Calculations on the reaction GeCl2(g) → GeCl2* (addition to dangling bonds; the Ge atom bridges the two sites) at the two atoms of one dimer (bare Si and bare Si) on 2×1-reconstructed Si(001), otherwise H-terminated (2.36 nm² surface cell) with transition-state theory on rev-vdW-DF2//r2SCAN+rVV10 (remark: r2SCAN+rVV10 missed its lab check on barriers; a barrierless path may exist; a lower path may exist) yield a log10 of the rate in s⁻¹ per unoccupied site for gas-phase reactant at 1 Torr crossing the barrier at 1000 °C of 4.3, a log10 of the rate coefficient in s⁻¹ for crossing the barrier out of the adsorbed state at 400 °C of 3.4, a log10 of the rate coefficient in s⁻¹ for crossing the barrier out of the adsorbed state at 600 °C of 5.6, a log10 of the rate coefficient in s⁻¹ for crossing the barrier out of the adsorbed state at 800 °C of 6.9 and a log10 of the rate coefficient in s⁻¹ for crossing the barrier out of the adsorbed state at 1000 °C of 7.8.